First-principles data

Ta2W3 (I4/mmm) / HSE06 / E_form -0.12 eV atom⁻¹